First-principles data

Formula  Symmetry  Case  Theory  Remark  Effective mass of electrons [m0]  measured
SnSi$_5$Ge$_6$  C2, no. 5  +1% biaxial strain in the (010) plane  GFN1-xTB (tight binding)  -  0.36  -
Cd$_3$HgS$_3$Se  P3m1, no. 156  -  revPBE  doubtful: the gap is so narrow that the bands may be inverted  0.05  -
LiSnNO  Pca2$_1$, no. 29  -  DFT-PBEsol  -  0.27  -
Hf$_2$ZrGeO$_8$  Amm2, no. 38  -  r2SCAN+rVV10  -  0.74  -
Li$_2$TaNbO$_6$  R$\bar{3}$, no. 148  +2.4% biaxial strain in the (0001) plane, other dimensions held  DFT-PBE  -  0.59  -
PbCd5S2Se4  Cm  -  GLLB-SC  -  0.23  -
Rb$_4$HgP$_2$  R$\bar{3}$m, no. 166  -  DFT (r2SCAN)  -  0.31  -
Si$_2$GeN$_4$  P2$_1$/m, no. 11  -1% uniaxial strain along [100]  GFN1-xTB (tight binding)  -  0.96  -
Ba$_2$ZrTiO$_6$  Pmm2, no. 25  +0.5% biaxial strain in the (010) plane  DFT-PBE  -  0.76  -
In4GaP4As  Cm  +2% biaxial strain in the (001) plane  GLLB-SC  -  0.07  -
Ge$_2$As$_2$Te$_5$  P$\bar{3}$m1, no. 164  +1% uniaxial strain along [11-20]  rev-vdW-DF2  doubtful: the gap is so narrow that the bands may be inverted  0.06  -
GeSiO4  F-43m  on the lattice of SnSiO4  DFT-PBEsol  -  0.35  -
NaCu$_3$O$_2$  R$\bar{3}$m, no. 166  -  DFT-PBEsol  -  3.25  -
InBAl$_2$N$_4$  Pm, no. 6  -  DFT-PBEsol  -  0.27  -
Mg$_2$Cd$_3$STe$_4$  Cm, no. 8  -  DFT-PBE  -  0.12  -
Tl$_3$AsS$_3$  R3m, no. 160  -2% biaxial strain in the (11-20) plane  DFT (LDA)  -  0.57  -
LiNaCo$_2$O$_4$  C2/m, no. 12  -  DFT-PBEsol  doubtful  1.30  -
pyrargyrite (Ag3SbS3)  R3c  -  DFT-PBE  -  0.43  -
Li$_2$CaGeO$_4$ (lithium calcium germanate)  I$\bar{4}$2m, no. 121  -  DFT-PBEsol  -  0.47  -
GaAl$_2$N$_3$  Cm, no. 8  +1.5% biaxial strain in the (010) plane, other dimensions held  DFT-PBEsol  -  0.25  -
SnC (tin monocarbide)  P6$_3$mc, no. 186  +3% shear strain between [1-100] and [11-20]  DFT-PBEsol  -  0.08  -
TiBr$_4$ (titanium(IV) bromide)  C2/c, no. 15  +2.4% biaxial strain in the (001) plane  PBE+D3(BJ)  -  3.55  -
2H-carborundum  -  +2.25% shear strain between [1-100] and [0001]  DFT-PBEsol  -  0.35  unstrained SiC (α, wurtzite, P63mc): electron mass = 0.6 m_e
rock-salt rubidium bromide  -  -3% uniaxial strain along [001], other dimensions held  DFT-PBEsol  -  0.36  -
MgHg$_2$Zn$_2$S$_5$  Imm2, no. 44  -  DFT (LDA)  -  0.12  -
SnSi$_4$Ge$_5$  I$\bar{4}$, no. 82  -1% uniaxial strain along [001]  AM05  -  0.27  -
Ga$_3$B$_2$N$_5$  I$\bar{4}$m2, no. 119  +3% shear strain between [001] and [110]  DFT (r2SCAN)  -  0.34  -
cubic lead(II) titanate  Pm$\bar{3}$m, no. 221  -  DFT (r2SCAN)  doubtful  0.72  -
cubic dilithium sulfide  -  -  PBE+D3  -  0.40  -
Zn$_2$STe  R3m, no. 160  +1.6% biaxial strain in the (0001) plane  GLLB-SC  -  0.16  -
GaAl$_5$N$_6$  P$\bar{6}$m2, no. 187  -  DFT-PBEsol  -  0.33  -
ZnSnO$_2$  P4mm, no. 99  -  PBE+D3(BJ)  doubtful  0.32  -